VASP (PBEsol) gives a 4H-SiC crystal grown at 2100 °C (anion share 1) with Al incorporated at 10^17.8 cm⁻³ (remark: in holes, at the solubility limit) a common logarithm of the doping limit per cubic centimetre of 20.62.
VASP (PBEsol with hybrid band edges) gives zinc-doped GaSb with a dopant concentration of 10^19.95 cm⁻³, annealed at 500 °C after growth at 700 °C, an anion share of 1 and a hydrogen partial pressure of 10^−3 bar (remark: in holes, at the solubility limit) a common logarithm of the doping limit per cubic centimetre of 20.49.
VASP (PBEsol with hybrid band edges) predicts that MoS2 with 15% WS2, doped with 10^17.85 cm⁻³ P, grown at 650 °C with anion share 0.67 (remark: in holes, at the solubility limit) has a common logarithm of the doping limit per cubic centimetre of 15.81.
HSE (33% exact exchange) defect energies in mass action gives a crystal of GaAs grown at anion share 0.1 and a temperature of 650 °C, with beryllium doping of 10^16.91 per cm³ (remark: in holes, at the solubility limit) a common logarithm of the doping limit per cubic centimetre of 18.54.
Our DFT code (r²SCAN) gives as-grown Ge:Ga (Ga concentration 10^19.75 cm⁻³, growth at 750 °C) (remark: in holes, at the solubility limit) a common logarithm of the doping limit per cubic centimetre of 20.85.
VASP (PBEsol with hybrid band edges) predicts that a crystal of WS2 grown at anion share 0.7 and a temperature of 1100 °C, with tantalum doping of 10^20.6 per cm³ (remark: in holes, at the solubility limit) has a common logarithm of the doping limit per cubic centimetre of 20.57.
VASP (PBEsol) gives magnesium-doped GaSb with a dopant concentration of 10^19.35 cm⁻³, annealed at 450 °C after growth at 625 °C, an anion share of 1 and a hydrogen partial pressure of 10^−2 bar (remark: in holes, at the solubility limit) a common logarithm of the doping limit per cubic centimetre of 20.02.
HSE (25% exact exchange, 33% in cubic BN) defect energies in mass action predicts that beryllium-doped BAs with a dopant concentration of 10^19.78 cm⁻³, annealed at 700 °C after growth at 900 °C, an anion share of 0.5 and a hydrogen partial pressure of 10^−1 bar (remark: in holes, at the solubility limit) has a common logarithm of the doping limit per cubic centimetre of 19.02.